Computed values

According to PET-MAD, by classical dynamics, CsCl-type CsH (element: H, temperature: 600, vacancies: 2) has a log10 of the H tracer diffusion coefficient (or its upper bound) at 600 K with 2% H vacancies, from MD with a universal interatomic potential of -5.58 cm²/s and a log₁₀ of the MD-simulated 600 K H ionic conductivity σ (H vacancy fraction 2%, universal MLIP, may be an upper limit) of -0.70 S/cm. At the r²SCAN level, eta2-AlCu shows an enthalpy of formation of -0.24 eV/atom. Experiment gives AlCu (C2/m) a formation enthalpy of -39.9 kJ/mol (η2). According to VASP (PBEsol, Makov-Payne), the Sn dopant in Al₂₇Ga₂₁N₄₈ under an applied strain of +1% has a (+/−) CTL depth of -0.259 eV, a U (correlation energy) of 0.607 eV and a defect photoionization energy of 0.927 eV. According to r²SCAN, hydrogen in an interstitial position in PdLa in I4₁/amd has a binding energy of an extra hydrogen atom to the host lattice of 0.66 eV, a change in cell volume induced by one extra hydrogen atom of 1.2 Å3 and a net cell magnetic moment change ΔM for one added H atom of 0.00 μB. At the GGA-PBEsol level, ZrBe2 in P6/mmm shows a magnetization M of 0.00 μ_B/atom. At the r²SCAN+rVV10 level, Hf₆CCl₁₂ in R-3 shows a V/N of 21.8 A^3/atom. According to r²SCAN, Hf₄CS in P6₃/mmc has an enthalpy of formation of -0.91 eV/atom. At the PBE barriers and bonds in kinetic Monte Carlo level, gold deposited on the (100) surface of palladium at 330 K and 0.003 monolayers per second shows a log₁₀ of the nucleation density in islands/cm² of 12.11 and a bare area fraction of the seed at θ = 1 ML of 1.28 %. At the r²SCAN+rVV10 level, La₃C₄Cl in Immm shows a magnetization M of 0.00 μ_B/atom. According to GGA-PBE, Be₃Fe in Pm-3m has a maximum local magnetic moment of 1.58 μB, a volume magnetization μ_0M of 0.54 T, an absolute DOS spin polarization at E_F of 33 % and an energetic preference for ferromagnetism over the lowest-lying alternative ordering of 114 meV per magnetic atom. According to r²SCAN, RhErBa₃O₆ in R-3c has a V/N of 15.9 A^3/atom. According to r²SCAN+rVV10, the TlSbO₃(0001) surface in P-31c has an ionisation energy I at the semilocal level of 5.37 eV and an electron affinity χ from a semilocal functional of 2.69 eV. According to GGA-PBE, the (110) surface of Ba3GeO in Pm-3m has a vacuum work function of 1.77 eV. According to r²SCAN, SnP₂O₇ in P6₃/m has a ρ of 3.51 g/cc, an E_compound − E_competing phases of -91 meV atom⁻¹ and a cohesive energy E_c of 5.22 eV/atom. According to r²SCAN, Cd₂K₁₀O₇ in P-1 has a calculated smallest valence-to-conduction band separation at the same k-point of 1.54 eV. At the DFT code (PBEsol) level, MgO: MgO with 1 C, 1 O and 3 H added, and 1 Mg removed, in charge state +1, structure fd019d shows an E − E_initial of 0.02 eV. At the r²SCAN+rVV10 level, the CdCu₂I₄(1 0 1) surface in I-42m shows a surface energy γ of 0.22 J/m². According to our DFT code (PBEsol), HfO2: polar orthorhombic HfO2 with 1 N, 1 Y and 1 H added, and 1 Hf and 1 O removed, in charge state −1, structure 5e8406 has an E − E_initial of -1.01 eV. At the r²SCAN level, the (001) surface of KAlGe in P4/nmm shows a vacuum work function of 1.43 eV. According to r²SCAN, SnPt₂Ta₂Mg in P-4m2 has a ρ of 12.54 g/cc, a cohesive energy E_c of 5.85 eV/atom and a DOS at the Fermi level of 0.017 per eV per atom. According to r²SCAN+U, NiPb₃F₄ in P-43m has a V/N of 18.4 A^3/atom. At the r²SCAN solubility by mass action in a pair-diffusion simulation level, 20-nm-thick silicon with 7×10²⁰ P atoms/cm³ on a wafer with 1×10¹⁸ In atoms/cm³ following heat treatment at 1250 °C for 0.0033 s shows an active dopant conc. (surface) of 33.4 10¹⁹ cm⁻³. At the VASP (PBEsol with hybrid band edges) level, a solid solution of 20 mol% GaSe in InSe, Cd-doped at a level of 10^15 cm⁻³, after growth at 650 °C with anion share 0.6 shows a log₁₀ of the solubility C_sol in cm⁻³ of 18.55 and a supersaturation of the dopant of -0.832 eV. At the r²SCAN level, Al₂HgS₄ in I-4 shows an enthalpy of formation of -0.99 eV/atom. According to r²SCAN+rVV10, the B2 AlLi(1 1 0) surface has a vacuum work function of 3.50 eV. According to r²SCAN, Si₂CN₄ in Aea2 has a calculated bandgap of 4.93 eV. At the GGA-PBEsol level, TiBaN₂ in P4/nmm shows a calculated bandgap of 0.53 eV. According to LDA, hydrogen in an interstitial position in Sn₃In₂Ir₆B₂ in P-62m has a binding energy of an extra hydrogen atom to the host lattice of 0.03 eV, a change in cell volume induced by one extra hydrogen atom of 4.2 Å3 and a net cell magnetic moment change ΔM for one added H atom of 0.00 μB. At the HSE06+D3 level, rhombohedral BiI₃ shows an enthalpy of formation of -0.47 eV/atom. In experiments on it, the formation enthalpy is -150 kJ/mol, or -0.389 eV/atom (298 K). At the RPBE level, the (010) surface of NiPtSn2 in Pnnm shows a ΔE_C (RPBE) of 3.53 eV, an adsorption energy of CH₃ calculated with the RPBE functional of 0.66 eV and a relative adsorption energy E_ad(C) − E_ad(CH₃) at the RPBE level of 2.86 eV. According to HSE (33% exact exchange), 10^20.2 cm⁻³ Na-doped SnS from growth at 600 °C and anion share 0.7 has an acceptor level E_A of 0.00140 eV. At the GGA-PBEsol level, the anion-first junction between Ga₂In₂PAs₃ and underlying Ga₄AsSb₃ held at −1% strain shows an absolute value of the barrier strain of 2.05 %.